Simulation summary

SevenNet-l3i5 (machine-learned potential) gives SrLaCo2O5 [No. 123] a volume per atom of 13 Å3/atom.
r2SCAN+D3(BJ) predicts that a neutral Ga vacancy in AgGaGeSe4 [I-4] (56-atom cell, from the pure elements) has a formation enthalpy of 3.7 eV.
HSEsol gives the (100) surface of Nb3WMo2 [Cmmm] (9.0 Å film) an average DOS within approximately ±0.2 eV of the Fermi level of 0.685 states/eV per atom.
r²SCAN gives the neutral point defect Sc_Sb in Sc10Ga3Sb3 [No. 189] (calculated in a cell of 32 atoms) an average DOS within approximately ±0.4 eV of the Fermi level of 0.812 states/eV per atom.
r²SCAN predicts that CoNi2Au3Sn6 [C2/m] has a shortest interatomic distance of 2.599 Å.
PET-OMat-S (machine-learned potential) predicts that the neutral point defect P_i in tetragonal germanium phosphide [No. 107] (in the phosphorus-rich limit, using a cell of 32 atoms) has a formation enthalpy of 2.2 eV.
PBEsol gives the (010) surface of TiVO4 [Imm2] (5.6 Å film) a vacuum work function of 4.7 eV.
LDA predicts that the point defect Zn_Ge in Ti5Ge2Bi [No. 69] (substituted fraction x = 1/8) has an average DOS within approximately ±0.4 eV of the Fermi level of 1.121 states/eV per atom.